First-principles data

rev-vdW-DF2 predicts that Ir(hfac) adsorbed on Ir(111) (hfac: hexafluoroacetylacetonate) (remark: this method missed its lab check) has an energy of formation from Ir(s), H<sub>2</sub>O(g), CH<sub>4</sub>(g), HF(g) and H<sub>2</sub>(g) of 9.93 eV.
PBE0-D3(BJ)//ωB97X-D3(BJ) predicts that the gas-phase protolysis Pt(MeCp)(CH3)3 + CH3OH → Pt(CH3O)(MeCp)(CH3)2 + CH4 (remark: the same calculation in ωB97M-V missed its lab check on activation energies) has a ΔH‡(298 K) relative to separated reactants on the singlet surface of 163.8 kJ/mol.
ωB97M-V/SMD//B3LYP-D4 with no outer waters gives the aqueous conversion of [Ti(C6H8N3O2)(OH)3] (distorted octahedral, singlet, ligand bound by 1 amine N, 1 carboxyl O and 1 ring N, protonated at ring N) to [Ti(C6H8N3O2)(OH)3(H2O)] (octahedral, singlet, ligand bound by 1 amine N and 1 carboxyl O, protonated at ring N) (balanced by liquid water; ligand, in any protonation state: L-histidinate) (remark: not checked against measurements) a ΔG⦵ at 25 °C of 24.0 kJ/mol.
optB86b-vdW gives a stack of α-In2Se3 (fourfold side down), α-In2Se3 (fourfold side down) and α-In2Se3 (fourfold side up) (bottom to top) in AbBcA CaAbC BaCcB stacking (sites lettered from the bottom, anions in capitals) (remark: not checked against measurements) a lattice const. (fixed to the 1L value) of 4.047 Å.